First-principles data

## tetragonal Zn2GeSiN4 in I-4, No. 82, V_Si
r2SCAN with HSE06 band edges results
remark: further charges may be stable
zero-phonon line for hole capture in charge state 0: 2.05 eV
relaxation energy E_rel (hole capture, initial charge 0): 0.62 eV
average phonon energy ⟨ħω⟩ for hole trapping at a defect of charge 0: 65 meV
lower limit on the Huang–Rhys factor for hole capture by a center of charge 0: 9.6
classical barrier ΔEb for non-radiative hole capture in the 0 charge state: 0.82 eV
emission maximum assuming radiative hole capture by a center of charge 0: 1.43 eV

## PtSe in P42/mmc, (101) surface, ending in Se over 2 Pt
r²SCAN results
direction-averaged surface stress (tensile positive): -0.1 N/m

## ilmenite-type CuVO3 in R-3, No. 148
r²SCAN results
computed min. direct gap: 0.75 eV

## diamond cubic elemental silicon in Fd-3m, No. 227, (Bi_Si–B_Si) defect complex
HSE06 results
total magnetization for charge state q = 0: 0 Bohr magnetons

## Cd2ZnSe2S in Cmc21, (100) surface, ending in CdSe over ZnS, from the bulk band edges
r2SCAN+rVV10 results
IP: 6.03 eV

## triclinic bismuth zinc vanadium oxide (BiZn2VO6) in P-1, No. 2, Bi_Zn, Wyckoff site 2i, x = 0.28, y = 0.91, z = 0.59
r2SCAN with HSE06 band edges results
remark: further charges may be stable
number of unpaired electrons (q = +3): 0.00
number of unpaired electrons (q = +2): 1
number of unpaired electrons (q = +1): 0.00

## monoclinic ZnGeN2 (zinc germanium dinitride) in P21/c, No. 14, (010) face, ZnGeN2 termination above ZnGeN2
r²SCAN results
surface energy: 1.48 J/m^2

## orthorhombic KCa4(BO3)3 in Ama2, No. 40, V_O, crystallographic site 4b, atomic coordinates (0.25, 0.03, 0.59)
r2SCAN with HSE06 band edges results
remark: further charges may be stable
emission linewidth at 300 K for hole capture by the 0 charge state: 0.87 eV